Computed values

borophosphosilicate glass (Si28B6P4O75, B:P:Si = 3:2:14), reaction P=O + H2 → P(H)-OH of one molecule with one P=O bond, at one 1.46 Å bond picked for a low transition state, with the attacked P bonded to O at 1.46, O at 1.56, O at 1.57 and O at 1.58 Å, and the double bond's O to 1 P by r2SCAN on r2SCAN+rVV10 geometries (remark: barely checked against measurements; the glass is a bond-switching model; other bonds change too; probably about 0.2 eV too low, to judge by coupled cluster on molecules; the highest of 2 saddles) → TS energy (relative to the isolated molecule and bare glass) 1.54 eV, activation barrier ΔE‡ referenced to the molecule's most stable precursor state at the bond 1.24 eV
step CH3OH* → CH2OH* + H* on DMPD-precovered Ru(10-15) (1.2 DMPD/nm²), 1.69 nm² cell, dmpd: 2,4-dimethylpentadienyl by r2SCAN+rVV10//rev-vdW-DF2 (remark: the same calculation in rev-vdW-DF2 missed its lab check on clean surfaces' barriers) → activation energy (Ea) relative to the adsorbed reactant state 0.58 eV, reverse barrier referenced to the products adsorbed separately 0.94 eV
Si [Fd-3m], Zr interstitial at the perfect screw (0°) dislocation, Burgers vector 1/2⟨110⟩, line along ⟨110⟩, core structure: glide set, reconstructed with a double period, one defect per 15.4 Å of line by HSE06 on r2SCAN geometries (remark: not checked against measurements) → (0/-1) transition level above the bulk valence band maximum for the defect in bulk material 1.07 eV
As1 Ga1, As-on-Ga antisite next to Ga-site Si (As(Ga)–Si(Ga)), charge +1 by DFT (r2SCAN) → Bader charge of one As atom 4.5 Å from the defect center -0.56 e, Bader charge of one Ga atom 4.5 Å from the defect center 0.67 e, mean Bader charge on 5 Ga atoms at 5.3 Å from the defect centre 0.67 e, Bader charge of one Ga atom 6.0 Å from the defect center 0.66 e